amorphous Ta2O5 with 4.7 OH per nm² on which Ru(chd)(CO)3 has adsorbed as Ru(chd)(CO)2* with release of CO, reaction Ru(chd)(CO)2* + H2 → Ru(chd)(CO)2(H2) (which leaves the surface), lateral cell area: 1.27 nm² by optB88-vdW//r²SCAN+rVV10 (remark: not checked against measurements; one patch of a glass that a learned potential made; the precursor's own reaction is doubtful; the saddle may be that of another motion; the slab has a lower form) -> ETS − EIS, with the adsorbed state as initial state (IS) 0.54 eV, apparent activation energy relative to the separated reactants 0.43 eV
pristine TiN(100), reaction EtI → C2H4I* + H* (by C-H scission, with the H going to the surface's N; EtI = iodoethane), lateral cell area: 1.16 nm² by optB88-vdW//r²SCAN+rVV10 (remark: r2SCAN+rVV10 missed its lab check on barriers; a lower path may exist) -> ETS − EIS, with the adsorbed state as initial state (IS) 1.19 eV, apparent activation energy relative to the separated reactants 0.48 eV